Computed values

* BaBiCuSe$_{3}$ (Pnma): r²SCAN E$_{form}$ -1.03 eV per atom
* LiPt2Al4 (P4/mmm): r²SCAN net transport spin polarization along the majority-spin direction 0.00 %, minimum plasma frequency over all directions 6.79 eV, largest principal value of the plasma frequency tensor 7.45 eV, resistivity–MFP product 10.0 10⁻¹⁶ Ω m², ρλ along the best axis 9.4 10⁻¹⁶ Ω m², resistivity times electron mean free path along the axis where the product is largest 11.5 10⁻¹⁶ Ω m²
* Ca$_{2}$SnO$_{4}$ (calcium orthostannate) (Pmc2$_{1}$): HSE06 calculated lowest direct bandgap 4.49 eV [measured: Ca2SnO4 (Pbam): band gap 5.05 eV]
* (103) I$_{6}$PdTl$_{4}$ surface (P4/mnc): r²SCAN+rVV10 surface energy 0.22 J/m^2
* Hg$_{3}$Rb$_{2}$S$_{2}$Se$_{2}$ (Pbcn), temperature: 300: Boltzmann equation in r²SCAN mean κ$_{lat}$ at room temperature obtained by solving the phonon Boltzmann equation with r2SCAN force constants 0.41 W m-1 K-1, lattice thermal conductivity along the least conductive direction at room temperature (BTE, r2SCAN) 0.34 W m-1 K-1, max-to-min anisotropy ratio of the phonon thermal conductivity at room temperature from r²SCAN BTE calculations 1.36, mode-averaged phonon linewidth normalized by frequency at room temperature with the r2SCAN meta-GGA 6.5 %, off-diagonal share of κ$_{lat}$ at room temperature with the r2SCAN meta-GGA 37 %
* Ta7Nb11Te24 (P2/m): rev-vdW-DF2 (remark: the magnetic order is undecided) magnetic moment per atom 0.01 μB per atom
* MnNi$_{5}$O$_{12}$Ti$_{2}$ (P1): r²SCANh calculated lowest direct bandgap 2.01 eV, mass density 5.53 g/cm3, energy relative to the most stable decomposition products 33 meV per atom
* ordered TiGe$_{0.25}$Si$_{0.75}$ (P2$_{1}$/m): r²SCAN compression modulus 150 GPa
* GdSiBO5 (P21/c), temperature: 300: Boltzmann equation in r²SCAN (remark: without scattering by spins) average κ$_{L}$ (r2SCAN, 300 K) 8.3 W m-1 K-1, lattice thermal conductivity along the least conductive direction at room temperature (BTE, r2SCAN) 7.51 W m-1 K-1, max-to-min anisotropy ratio of the phonon thermal conductivity at room temperature from r²SCAN BTE calculations 1.23
* As$_{2}$PtSr$_{2}$ (Immm): r²SCAN shear modulus μ 30 GPa, Young's modulus (Y) 77 GPa
* AlIn$_{3}$LiSb$_{3}$Sn (Cm): r²SCAN magnetic moment per atom 0.00 μB per atom
* B$_{4}$YZr (P6/mmm), spin-orbit: if heavy: r²SCAN Allen–Dynes logarithmic average frequency 43.2 meV, λ⟨ω²⟩ (r2SCAN, with any SOC correction) 806 meV²
* BaSn (Cmcm): r²SCAN magnetic moment per atom 0.00 μB per atom
* Cu$_{5}$PtZn$_{3}$ (Imm2): r²SCAN magnetic moment per atom 0.00 μB per atom
* Os$_{4}$PtRe$_{3}$ (P$\bar{6}$m2): r²SCAN shear modulus μ 251 GPa, Young's modulus (Y) 624 GPa
* Ba2Ir3O9 (I23): Meep, on r²SCAN wire-grid PER at 365 nm 8.4 dB, pass-axis transmittance of the wire grid at 365 nm 74 %